Calculated properties

Ir (No. 225), (11 -1 1) face, stepped surface with (100) terraces, unreconstructed by LDA on rescaled PBEsol geometries (remark: not checked against measurements) => work function φ 5.8 eV
clean Si$_{0.5}$Ge$_{0.5}$(100) with the p(2×2) buckled-dimer reconstruction, one impact of a neutral 25 eV Ar atom, incident along the normal, aimed at a point 0.1 Å from the middle of the widest gap between the top atoms, on a line that passes 0.51 Å from Ge 2.9 Å below the top and 1.52 Å from Ge 4.3 Å below the top, slab at 0 K, depths below the host's highest atom, negative above it by r²SCAN molecular dynamics (remark: one trajectory, not a mean) => E$_{kin}$ of the projectile at 1.2 fs 25.03 eV, E$_{kin}$ of the projectile at 7.1 fs 24.99 eV, E$_{kin}$ of the projectile at 13 fs 24.71 eV, E$_{kin}$ of the projectile at 19 fs 23.63 eV, E$_{kin}$ of the projectile at 25.2 fs 20.44 eV, E$_{kin}$ of the projectile at 32.2 fs 13.54 eV
gas-phase dissociative electron attachment e⁻ + AlCl3(SMe2) → AlCl2(SMe2)⁻ (as loosely held pieces) + Cl by PBE0-D3(BJ)//ωB97X-D3(BJ) (remark: not checked against measurements) => 0 K thermochemical limit for the reaction 3.59 eV
the reaction SiFN(CH3)2* → SiN(CH3)2* + F* on Si-terminated PtSi(011) (axes b < a < c) by rev-vdW-DF2 => Si–F distance in the transition state, breaking bond 1.76 Å, magnitude of the TS imaginary frequency with the slab atoms held fixed 105 cm-1, net Bader charge of the adsorbate at the transition state -0.31 e, zero-point vibrational energy correction to the forward reaction barrier -0.05 eV
an isolated pair of neutral Ar and Ta atoms, lowest electronic state found, relative to the separate atoms by scalar-relativistic ωB97M-V (remark: not checked against measurements; lacks spin-orbit coupling, which matters here) => two-body interaction energy at 2.8 Å separation 0.241 eV, two-body interaction energy at 3 Å separation 0.139 eV, two-body interaction energy at 3.25 Å separation 0.060 eV, two-body interaction energy at 3.5 Å separation 0.016 eV
interstitial H near the interface of amorphous SiO$_{2}$ on amorphous InGaZnO$_{4}$ (model 2), 5.1 Å from interface 2 in a-InGaZnO$_{4}$, bonded to 1 O for q = +1 and to 1 Ga for q = -1, E$_{F}$ at the VBM of a-InGaZnO$_{4}$, relative to H$_{2}$ molecules by HISS (remark: one site in one model; not checked against measurements) => defect formation energy in charge state +1 -4.15 eV, defect formation energy in charge state -1 4.66 eV
AlN, Ge$_{N}$, total magnetization (μB): 0 for q = +5, 1 for q = +4 by DD-r²SCAN (remark: one charge is never the lowest (negative U); an unsure charge correction; such values missed their lab check) => vertical optical emission energy, conduction band to defect, charge +5 before capture 3.17 eV, vertical photoionisation energy for hole release from charge state +5 3.47 eV
gas-phase EI fragmentation CFBr$_{2}$ + e⁻ → [CFBr]⁺ + Br + 2e⁻ by PBE0-D3(BJ)//ωB97X-D3(BJ) (remark: not checked against measurements) => 0 K thermochemical limit for the reaction 11.82 eV